Simulation summary

Ni₃Pt₅ in Cmmm, magnetic ordering: ferromagnetic | BLYP | net magnetic moment 0.38 μB/atom
Al₃Ta₂Zn₃ in Pmmm | MS-B86bl | density of states within about 0.2 eV of the Fermi level 0.326 states/eV per atom
Al₂Cd₂Se₃Te₂ in P-3m1, +1.5% equibiaxial strain in (0001) | r²SCAN0 | calculated band gap 2.82 eV
BiLuO₆Sr₂ in C2/m | HLE16 | calculated smallest direct gap 2.034 eV